According to HSE, a substitutional vanadium impurity at the Sn site in tetragonal rutile stannic oxide (ground-state configuration in each charge state) (remark: the supercell may bias an open shell's anisotropy; not checked against measurements) has a Fermi level above E$_V$ at which the stable charge state changes between +1 and 0, for a hydrostatic volume change of -1.5% of 1.137 eV, a Fermi level above E$_V$ at which the stable charge state changes between +1 and 0, for a hydrostatic volume change of +1.5% of 1.118 eV, a thermodynamic transition level ε(+1/0) relative to the valence band maximum under -2% biaxial strain in the (001) plane of 1.113 eV, a thermodynamic transition level ε(+1/0) relative to the valence band maximum under +2% biaxial strain in the (001) plane of 1.186 eV, a (+1/0) charge transition level above the VBM at -1% strain under uniaxial stress along [100] of 1.122 eV and a (+1/0) charge transition level above the VBM at +1% strain under uniaxial stress along [100] of 1.129 eV.